Calculated properties

rev-vdW-DF2//r2SCAN+rVV10 predicts that the reaction O-H* + Hf(NEtMe)4 → O-Hf(NEtMe)3* + HNEtMe (first ligand exchange) on hydroxylated m-HfO2(-111) (2.3 terminal OH, 2.3 bridging OH and 2.3 H2O nm⁻²) (1.31 nm² cell) (remark: r2SCAN+rVV10 missed its lab check on barriers) has a transition-state energy (relative to the separated reactants) of -1.14 eV and a reverse barrier (from the adsorbed products) of 0.21 eV. G0W0@ωB97X-D3(BJ)//ωB97X-D3(BJ) gives gaseous Cu(dmap)2 (name: bis(1-dimethylamino-2-propoxo)copper) (remark: not checked against measurements) a binding energy of occupied level 49 (counted from the highest, with levels of like energy grouped) of 22.4 eV, a binding energy of occupied level 50 (counted from the highest, with levels of like energy grouped) of 23.2 eV, a binding energy of occupied level 51 (counted from the highest, with levels of like energy grouped) of 23.7 eV, a binding energy of occupied level 52 (counted from the highest, with levels of like energy grouped) of 28.3 eV and a binding energy of occupied level 53 (counted from the highest, with levels of like energy grouped) of 29.2 eV. TASK on r2SCAN geometries gives AlP (F-43m) at 6.25% S occupancy of the P site (1.5×10²¹ S atoms per cm³) (periodic array of neutral dopants, at the undoped r2SCAN lattice, no spin-orbit coupling) (remark: not checked against measurements) a Fermi level above the conduction band edge (undoped host with as many electrons in rigid bands) of 0.550 eV and a density of states at the Fermi level (undoped host with as many electrons in rigid bands) of 5.1e+21 per eV per cm³. DFT-r2SCAN gives an O atom (bonded to 3 Ga; 2.64 Å from the defect) at interstitial H (charge +1; as a hydroxyl; nearest metals Zn at 2.3 Å, Ga at 2.3 Å, Zn at 2.8 Å, Ga at 2.9 Å and Ga at 3.0 Å) in a-In–Ga–Zn–O with cation ratio In:Ga:Zn = 1:3:2 (remark: not checked against measurements; a learned potential made the glass; includes a lasting rearrangement of the glass; without the cell's charged background, about 0.2 eV higher per unit of positive charge; with the core hole its sign may differ) an initial-state O 1s binding-energy shift (relative to its element's mean in the defect-free film) of -0.51 eV and an initial-state O 1s binding-energy shift (relative to the same atom without the defect) of -0.01 eV. r2SCAN+rVV10//rev-vdW-DF2 gives detachment of the acac ligand from AlH2(acac)* on Ni2Al3(10-11) (Al-terminated) (acac: acetylacetonate) (remark: the same calculation in rev-vdW-DF2 missed its lab check; the saddle has no imaginary mode on a rigid slab; the barrier may be far too high, as the path may not begin at the reactant's lowest pose) an energy of the transition state relative to the gas-phase reactant of -2.31 eV. HSE06 band edges on the r2SCAN+rVV10 line-up predicts that a wurtzite-phase Al0.86Sc0.14N (0001) layer between two grounded N-terminated VN (111) contacts (8 cation planes thick, ordered alloy with zigzag chains of the rarer cation, rock-salt VN strained to fit the film, abrupt single-domain model) (remark: this method missed its lab check; an electrode reconstructed) has an electron barrier (interface that the polarization points away from) of 3.07 eV, an electron barrier (interface that the polarization points toward) of 3.25 eV, a hole barrier (interface that the polarization points away from) of 1.76 eV and a hole barrier (interface that the polarization points toward) of 1.59 eV. DFT-PBEsol predicts that Co (P63/mmc) (under a constant hydrostatic tension of 2 GPa, in tension along [0001], other stresses relaxed, stress and strain counted from the hydrostatic state) has a stiffness of the softest long-wavelength acoustic wave (at 7.5% tensile strain) of 59.7 GPa and a stiffness of the softest long-wavelength acoustic wave (at 10% tensile strain) of 45.9 GPa. DFT-r2SCAN gives an H atom (neighbours Ga at 1.62 Å (which has 3 O), Zn at 1.89 Å (3 O); nearest O at 2.74 and 2.78 Å) at an O vacancy holding one H (charge +1; as H on metal; the missing O was bonded to 2 Ga and 1 Zn; nearest metals Ga at 1.7 Å, Zn at 2.0 Å, Ga at 2.9 Å, Zn at 3.1 Å and Ga at 3.4 Å) in amorphous oxide of Ga and Zn in the atomic ratio 1:5 (remark: such values missed their lab check, which had only other elements; a learned potential made the glass) a quadrupole coupling C_Q of ²H of 0.062 MHz and a field-gradient asymmetry η of 0.33. PBEsol on HSE06 geometries predicts that B_Si-N_O in N2OSi2 (No. 36) (charge +1, spin 1/2, about C1 symmetry, nucleus: N with 1 N at 1.53 Å and 1 Si at 1.75 Å, part of the defect and with the most spin) has an isotropic ¹⁴N hyperfine coupling a of 12.4 MHz, an axial ¹⁴N hyperfine coupling b (A∥ = a + 2b) of 37.8 MHz, a quadrupole coupling eQVzz/h of ¹⁴N of -5.79 MHz and a net spin on the atom (in its Voronoi cell) of 0.772 electrons. TASK gives interstitial hydrogen close to the interface of o-Hf0.5Zr0.5O2(100) with amorphous Al2O3 (3.6 Å into the amorphous Al2O3 from interface 1, bonded to 1 O at charge +1, bonded to 2 Al at charge -1) (remark: one site in one model; includes a wider rearrangement of the stack; the same calculation in HSE06 missed its lab check) a transition level above valence band of orthorhombic Hf0.5Zr0.5O2 (+1/-1) of 3.37 eV. DFT-r2SCAN predicts that an O atom (neighbours Zn at 1.96 Å (which has 3 O), In at 2.12 Å (5 O), In at 2.25 Å (5 O), In at 2.26 Å (6 O); 2.36 Å from the defect) at an O vacancy holding one H (charge 0; as H on metal; the missing O was bonded to 1 In, 1 Ga and 2 Zn; nearest metals Zn at 1.9 Å, Ga at 1.9 Å, Zn at 2.4 Å, In at 2.4 Å and Ga at 2.6 Å) in a-In–Ga–Zn–O with cation ratio In:Ga:Zn = 3:2:1 (remark: not checked against measurements; a learned potential made the glass; this form is never the stable one in HSE06) has an isotropic ¹⁷O hyperfine coupling of -33.4 MHz, a principal ¹⁷O hyperfine value (smallest in size) of -22.9 MHz, a principal ¹⁷O hyperfine value (middle in size) of -23.1 MHz and a principal ¹⁷O hyperfine value (largest in size) of -54.1 MHz. ωB97X-D3(BJ) gives the reactant complex of the gas-phase oxidative addition Rh(C2H4)Cp + H2S → RhH(C2H4)Cp(SH) (singlet) an entropy at 298 K and 1 bar relative to the separated reactants of -157.4 J/(mol K) and a total Hirshfeld charge on the first reactant's atoms of -0.14 e. r2SCAN+rVV10 predicts that one H2 molecule in amorphous SnO2 (at one cell's bottleneck, in a ring of 5 Sn and 5 O atoms, centred 1.66 Å from the nearest atom of the undisturbed glass, closest contact H to O 1.70 Å, at the transition state) (remark: a learned potential made the glass; for the intact gas, which may also react with the glass) has a Bader charge of the molecule of -0.01 e, a bond length in the molecule of 0.749 Å, a largest displacement of an atom of the glass of 0.39 Å and a strain energy of the glass of 0.43 eV. TASK on r2SCAN+rVV10 geometries predicts that an orthorhombic (Pca2_1) Hf0.5Zr0.5O2(111) ferroelectric capacitor with Ru(0001) electrodes at zero bias (6 cation planes thick, ordered alloy, hcp Ru strained to fit the film, abrupt single-domain model, polarization counted from cubic fluorite, with Nb in place of the metal of the electrode's first plane at its top interface, polarized away from the top interface) (remark: not checked against measurements) has a shift of the top interface's electron barrier from the unmodified interface's of -0.96 eV. rev-vdW-DF2 gives SiIOH* dissociation to OH* + SiI* on Mo5Si3(110)-Si (remark: not checked against measurements) a reaction energy (each species adsorbed separately) of 0.12 eV. LAK predicts that an O vacancy in a stack of amorphous Al2O3 between TiN(001) electrodes (2.0 Å from the electrode's outer plane at interface 2, at a site bonded to 2 Al + 1 Ti, 8.6×10¹³ per cm²) (remark: one site in one model; not checked against measurements) has a scavenging energy to move this site's O into the electrode (negative if favourable) (on an inner site of the electrode's N, which is pushed towards the interface or into it) of 5.63 eV.